Crystal, Space group, Functional, Result
Hf₂CoRh, "Fm-3m, #225", DFT (r2SCAN), Hf 5d contribution to N(EF) in states per eV per Hf atom 0.55; Co 3d contribution to N(EF) in states per eV per Co atom 0.21; Rh 4d contribution to N(EF) in states per eV per Rh atom 0.36
Mg₄Au₃Sn, "R-3m, #166", DFT (r2SCAN), Fermi-level density of states 0.28 per eV per atom